AlMoO4 (#65) by Boltzmann equation in r2SCAN+U (remark: without scattering by spins) → ratio of maximum to minimum directional lattice thermal conductivity at room temperature from the Boltzmann transport equation with r2SCAN+U 1.31, lattice thermal conductivity along the least conductive direction at room temperature (BTE, r2SCAN+U) 18.24 W/m·K, isotropically averaged lattice contribution to the thermal conductivity at room temperature (DFT+U, r2SCAN functional) 21.81 W/m·K
CrHfSbO6 (#14) by Boltzmann equation in r2SCAN+U (remark: without scattering by spins) → ratio of maximum to minimum directional lattice thermal conductivity at room temperature from the Boltzmann transport equation with r2SCAN+U 1.15, lattice thermal conductivity κl along the lowest-conductivity direction, calculated with r²SCAN+U at room temperature 9.20 W/m·K, average lattice thermal conductivity at room temperature from the Boltzmann transport equation with r2SCAN+U 9.86 W/m·K
K3MoO4 (#2) by Boltzmann equation in r2SCAN+U (remark: without scattering by spins) → ratio of maximum to minimum directional lattice thermal conductivity at room temperature from the Boltzmann transport equation with r2SCAN+U 1.67, lattice thermal conductivity along the least conductive direction at room temperature (BTE, r2SCAN+U) 1.12 W/m·K, isotropically averaged lattice contribution to the thermal conductivity at room temperature (DFT+U, r2SCAN functional) 1.48 W/m·K
WMo2O6 (#136) by Boltzmann equation in r2SCAN+U (remark: without scattering by spins) → ratio of maximum to minimum directional lattice thermal conductivity at room temperature from the Boltzmann transport equation with r2SCAN+U 1.12, lattice thermal conductivity along the least conductive direction at room temperature (BTE, r2SCAN+U) 24.01 W/m·K, isotropically averaged lattice contribution to the thermal conductivity at room temperature (DFT+U, r2SCAN functional) 25.9 W/m·K